Simulation summary

crystal  system  functional  remark  segregation energy from an interstitial site in bulk TiSi2 (negative if bound) (most stable site) [eV]
O_i at the (113) twin in C54 TiSi₂  one solute per 0.72 nm² of boundary, lattice parameters ordered a < b < c  DFT (PBEsol)  not checked against measurements  -2.04